Simulation summary

According to PBEsol, orthorhombic Ca7Al4Ge6 (No. 65) has a calculated E_gap of 0.00 eV.